DFT results

Compound  Symmetry  Theory  Result
FrTlCl$_{3}$  Fm$\bar{3}$m  r²SCAN+rVV10 shifted to the HSE06 gap  refractive index at long wavelengths 2.08; electronic permittivity 4.32; refractive index at 589 nm 3.01; onset of direct absorption at 1 per μm 2.20 eV; computed onset above band gap 0.66 eV; onset of direct absorption at 10 per μm 2.20 eV
Ca2RhZn3Ge4  P-4m2  r2SCAN  nearest neighbours (Zn–Ge) 2.45 Å; nearest neighbours (Rh–Ge) 2.51 Å; nearest neighbours (Ca–Ge) 3.20 Å
LaAg$_{2}$BiO$_{2}$S$_{2}$  P4mm  r2SCAN  mean electron mass 0.28 m_e
Ca2MgAsP  Cmc21  r2SCAN  shear modulus 33.8 GPa; Young's modulus 83.1 GPa; Poisson ratio 0.23; density 2.85 g/cm³; hydrostatic bulk modulus 49.9 GPa; universal anisotropy index 0.27